r2SCAN+rVV10 gives the reaction Ta(NMe2)5 → Ta(NMe2)4* + NMe2* (Ta(NMe2)5 = pentakis(dimethylamido)tantalum) at a full inhibitor layer of aniline (bound by aniline → C6H6N* + ½ H2; 2.7 per nm²), less one molecule per cell, on clean (110) surface of tungsten (1.48 nm² of surface per supercell) a Bader charge of the reacting W atom at the transition state of 0.33 e, a Bader charge of the reacting Ta atom at the transition state of 2.49 e and a Bader charge of the reacting N atom at the transition state of -1.15 e.